{"formula": "ZrNb5B4", "sg": "P4/m", "case": "no spin", "xc": "DFT-PBE", "average volume per atom [Å³ per atom]": 13.1}